Simulation summary

When the reaction Si-N + H2S → Si-SH + H-N of one molecule with one Si-N bond in hydrogenated amorphous silicon carbonitride (SiCN:H) with 39% H (modelled as Si36N22C28H54) (at one 1.73 Å bond picked as typical, with the attacked Si bonded to 2 N and 2 C, and the leaving N to 1 H and 2 Si at angles of 121° and 123° to the bond, with the molecule beside it, before it reacts) is calculated with r²SCAN+rVV10 (remark: the glass is a bond-switching model), the net charge on the attacked Si by Bader partitioning is 2.97 e, the Bader charge of the leaving nitrogen is -2.01 e, the Bader charge on the S atom of the molecule is 0.02 e and the Bader charge on the transferred H atom is 0.00 e.